Bi2I4O13 (P212121) | SCAN | formation energy per atom: -0.63 eV atom⁻¹
CePO4 (P21/c) | HSE06 hybrid DFT | formation energy per atom: -3.18 eV atom⁻¹; vs lab value: formation enthalpy = -464.6 kcal/mol, or -3.358 eV/atom (monazite)